Simulation summary

MACE-MPA-0 (machine-learned potential) run on Ru₂Co₂NiRh (space group Pmm2) finished: mixing enthalpy with respect to Pmm2 RuCoNi and Pmm2 RuCoRh = 10.31 meV atom⁻¹